First-principles data

1. gaseous IrCl3, 10 Pa in 100 Pa N$_2$: unimolecular rate theory on ωB97M(2)//PBE0-D3(BJ) (remark: the same calculation in ωB97M-V missed its lab check on main-group rates; the vapour is mostly oligomers, which may decompose faster; faster routes may be missing; spin-orbit coupling is treated only roughly) log10 of an upper bound on the total one-step unimolecular decomposition rate by way of monomers in s⁻¹ at 100 °C -31.3, log10 of an upper bound on the total one-step unimolecular decomposition rate by way of monomers in s⁻¹ at 200 °C -20.6, log10 of an upper bound on the total one-step unimolecular decomposition rate by way of monomers in s⁻¹ at 300 °C -13.8, log10 of an upper bound on the total one-step unimolecular decomposition rate by way of monomers in s⁻¹ at 400 °C -9.1, temperature at which an upper bound on the total one-step unimolecular decomposition rate by way of monomers reaches 0.01 s⁻¹ 665 °C